Simulation summary

## pristine Ir(111), ordered monolayer of the thiol C6H5F9S (R-SH → RS* + ½ H2, R = 1H,1H,2H,2H-perfluorohexyl), 3.14 molecules per nm², 2 per cell
rev-vdW-DF2 results
remark: this kind of calculation missed its lab check
monolayer thickness (from the uncoated surface's top atom to the molecules', not counting H): 8.6 Å

## pristine Al(111), ordered monolayer of the amine C10H6F17N (R-NH2 → RNH2*, R = 1H,1H,2H,2H-perfluorodecyl), 2.9 molecules per nm², 1 per cell
rev-vdW-DF2 results
remark: this kind of calculation missed its lab check
monolayer thickness (from the uncoated surface's top atom to the molecules', not counting H): 11.8 Å

## bare rutile TiO2(110), ordered monolayer of the thiol C2H6S (R-SH → RS* + H*, R = ethyl, H* on a surface anion), 5.23 molecules per nm², 2 per cell
rev-vdW-DF2 results
remark: this kind of calculation missed its lab check; sensitive to the slab's thickness; not every molecule is bonded to the surface; protons moved, so the layer isn't quite the equation's product
monolayer thickness (from the uncoated surface's top atom to the molecules', not counting H): 3.9 Å

## pristine Cu(110), ordered monolayer of the thiol C12H26S (R-SH → RS* + ½ H2, R = dodecyl), 4.46 molecules per nm², 2 per cell
rev-vdW-DF2 results
remark: this kind of calculation missed its lab check; without the metal adatoms that real thiolates bind
monolayer thickness (from the uncoated surface's top atom to the molecules', not counting H): 13.1 Å

## bare Ni(111), ordered monolayer of the phosphonic acid C8H19O3P (R-PO(OH)2 → RPO3* + H2, R = octyl), 3.85 molecules per nm², 1 per cell
rev-vdW-DF2 results
remark: this kind of calculation missed its lab check
monolayer thickness (from the uncoated surface's top atom to the molecules', not counting H): 9.9 Å

## hydroxylated wurtzite ZnO(0001), with 5.6 bridging OH per nm², ordered monolayer of the silanetriol C18H40O3Si (O-H* + R-Si(OH)3 → O-Si(OH)2R* + H2O, R = octadecyl), 3.7 molecules per nm², 2 per cell
rev-vdW-DF2 results
remark: this kind of calculation missed its lab check; the polar slab has an unscreened field; the silanes aren't cross-linked; protons moved, so the layer isn't quite the equation's product; includes a rearrangement of the surface
monolayer thickness (from the uncoated surface's top atom to the molecules', not counting H): 16.8 Å

## unpassivated (010) face of β-Ga2O3, ordered monolayer of the phosphonic acid C4H11O3P (R-PO(OH)2 → RPO3H* + H*, R = butyl, H* on a surface anion), 4.37 molecules per nm², 3 per cell
rev-vdW-DF2 results
remark: this kind of calculation missed its lab check; protons moved, so the layer isn't quite the equation's product
monolayer thickness (from the uncoated surface's top atom to the molecules', not counting H): 6.9 Å

## pristine Ag(111), ordered monolayer of the phosphonic acid C11H25O3P (R-PO(OH)2 → RPO3H* + ½ H2, R = undecyl), 4.63 molecules per nm², 1 per cell
rev-vdW-DF2 results
remark: this kind of calculation missed its lab check
monolayer thickness (from the uncoated surface's top atom to the molecules', not counting H): 14.5 Å

## rutile GeO2, clean (110) surface, ordered monolayer of the amine C18H39N (R-NH2 → RNH2*, R = octadecyl), 4.2 molecules per nm², 3 per cell
rev-vdW-DF2 results
remark: this kind of calculation missed its lab check; sensitive to the slab's thickness; not every molecule is bonded to the surface
monolayer thickness (from the uncoated surface's top atom to the molecules', not counting H): 18.4 Å

## pristine (110) face of RuO2, ordered monolayer of the phosphonic acid C18H39O3P (R-PO(OH)2 → RPO3H* + H*, R = octadecyl, H* on a surface anion), 5.1 molecules per nm², 2 per cell
rev-vdW-DF2 results
remark: this kind of calculation missed its lab check; r2SCAN+rVV10's magnetism here may be an artefact; not every molecule is bonded to the surface; protons moved, so the layer isn't quite the equation's product; without spin, though the layer may be magnetic
monolayer thickness (from the uncoated surface's top atom to the molecules', not counting H): 24.2 Å

## pristine (100) face of TiC, ordered monolayer of the thiol C18H38S (R-SH → RS* + ½ H2, R = octadecyl), 3.57 molecules per nm², 1 per cell
rev-vdW-DF2 results
remark: this kind of calculation missed its lab check
monolayer thickness (from the uncoated surface's top atom to the molecules', not counting H): 15.8 Å

## β-Si3N4(0001) with OH at 6.0 × 10¹⁴ cm⁻² and NH at 6.0 × 10¹⁴ cm⁻², ordered monolayer of the aminosilane C15H33NSi (O-H* + R-SiMe2(NMe2) → O-SiMe2R* + HNMe2, R = undec-10-enyl), 2 molecules per nm², 1 per cell
rev-vdW-DF2 results
remark: this kind of calculation missed its lab check
monolayer thickness (from the uncoated surface's top atom to the molecules', not counting H): 7.8 Å

## pristine Au(111), ordered monolayer of the phosphonic acid C12H24F3O3P (R-PO(OH)2 → RPO3H* + ½ H2, R = 12,12,12-trifluorododecyl), 4.58 molecules per nm², 1 per cell
rev-vdW-DF2 results
remark: this kind of calculation missed its lab check; without the herringbone reconstruction
monolayer thickness (from the uncoated surface's top atom to the molecules', not counting H): 16.7 Å

## pristine Ta(110), ordered monolayer of the carboxylic acid C12H22O2 (R-COOH → RCOO* + ½ H2, R = undec-10-enyl), 3.72 molecules per nm², 2 per cell
rev-vdW-DF2 results
remark: this kind of calculation missed its lab check; a carboxylate has bent over, and binds through its carbon too
monolayer thickness (from the uncoated surface's top atom to the molecules', not counting H): 11.2 Å

## bare WC(0001), ending in W, ordered monolayer of the thiol C18H38S (R-SH → RS* + ½ H2, R = octadecyl), 4.55 molecules per nm², 1 per cell
rev-vdW-DF2 results
remark: this kind of calculation missed its lab check
monolayer thickness (from the uncoated surface's top atom to the molecules', not counting H): 19.6 Å

## bare (0001) surface of θ-TaN ending in an Ta layer, ordered monolayer of the phosphonic acid C10H6F17O3P (R-PO(OH)2 → RPO3H* + ½ H2, R = 1H,1H,2H,2H-perfluorodecyl), 3.36 molecules per nm², 1 per cell
rev-vdW-DF2 results
remark: this kind of calculation missed its lab check; a packing that reacted further is lower, so the layer may not last
monolayer thickness (from the uncoated surface's top atom to the molecules', not counting H): 15.6 Å